Computed values

With r2SCAN+U+rVV10, we obtain for TiCF7 (space group P21/c) a calculated Eg^dir of 4.23 eV.
Calculations on PtSiS (space group Pca21) with r²SCAN yield a calculated Eg^dir of 1.91 eV.
Calculations on Lu2NiO4 (space group Pnma) with r2SCAN+U yield a calculated Eg^dir of 3.42 eV.
Calculations on AcInSeS (space group I-4m2) with HSE06 yield a calculated Eg^dir of 0.93 eV.
Calculations on K3Cu2Cl9 (space group C2/c) with HSE06 yield a calculated Eg^dir of 1.70 eV.
Calculations on SiTe2 (space group I-42d) with r²SCAN yield a calculated Eg^dir of 1.78 eV.
With HSE06, we obtain for Na4Ni5O10 (space group P-1) a calculated Eg^dir of 2.22 eV, a ρ of 4.71 g cm⁻³ and a ΔE vs. competing phases of 24 meV/atom.
With r²SCAN, we obtain for BaIn2ZrSe6 (space group P-1) a calculated Eg^dir of 1.37 eV.
With r²SCAN, we obtain for Ba2Sr2BeO5 (space group P-1) a calculated Eg^dir of 2.76 eV.
Calculations on MgAl2Se4 (space group P-42m) with HSE06 yield a calculated Eg^dir of 3.25 eV.
Calculations on W2O5I2 (space group C2/c) with r2SCANh yield a calculated Eg^dir of 1.08 eV, a calculated band gap in the presence of spin-orbit coupling of 0.78 eV, a ρ of 6.35 g cm⁻³ and a ΔE vs. competing phases of 13 meV/atom.
Calculations on Hf2S5 (space group Pbcn) with r2SCAN+rVV10 yield a calculated Eg^dir of 1.51 eV.